Q: What does CCSD(T) embedded in RPA+ give for Li migration by the interstitial mechanism in YF3 (orthorhombic, charge +1) (remark: this method missed its lab check)?
A: The [0 1 0] migration barrier is 1.14 eV.